Within rev-vdW-DF2, H$_{2}$O$_{2}$(ads) on Cl-precovered Rh(111) with an Cl areal density of 6.0 × 10^14 cm⁻² (simulation cell of 1.01 nm² in the surface plane) (remark: an adsorbed state may be short-lived) is found to have a minimum adsorbate–surface O–Rh distance of 2.18 Å, a maximum O-H bond length within the adsorbate of 0.99 Å and an internal O-O bond length of the adsorbate of 1.49 Å.